{"compound": "triclinic OS5Si2Sn", "space_group": "P1", "method": "PBE+D3", "excess enthalpy over a mechanical mixture of C2 SnSi2O6 and C2 SnSi2S6 [meV atom⁻¹]": -8.217}